r2SCAN predicts that tetragonal DyNb2Ga4(101) (space group I4/mmm, tetragonal) has a surface energy γ of 1.61 J m-2. r2SCAN gives the (011) surface of TaFeAs (space group Pnma) a surface energy γ of 1.50 J m-2. r2SCAN predicts that the (001) surface of CdFeO3 (space group Pnma) has a surface energy γ of 0.88 J m-2. r2SCAN gives the (20-21) surface of Ta2V3Si (space group P63/mmc) a surface energy γ of 2.75 J m-2. r²SCAN+rVV10 predicts that spiroffite-type Co2Te3O8(110) has a surface energy γ of 0.57 J m-2. r2SCAN gives tetragonal LiTi4N4(110) (space group I4/m, tetragonal) a surface energy γ of 1.70 J m-2. r2SCAN gives half-Heusler MgPtSb(111) a surface energy γ of 0.90 J m-2. r²SCAN+rVV10 gives monoclinic Sr2Pd2Sb(110) (space group C2/c, monoclinic) a surface energy γ of 0.94 J m-2. r²SCAN+rVV10 gives triclinic Zn3Bi4Sb2(10-1) (space group P-1, triclinic) (remark: perhaps lowered by a distortion) a surface energy γ of 0.48 J m-2. r2SCAN predicts that orthorhombic Ti5VRh6(123) (space group Immm, orthorhombic) has a surface energy γ of 2.04 J m-2. r2SCAN predicts that the (102) surface of YCuSe2 (space group P21/c) has a surface energy γ of 0.39 J m-2. PBEsol predicts that hexagonal Nb5Si3(10-11) (space group P6_3/mcm, hexagonal) has a surface energy γ of 2.52 J m-2.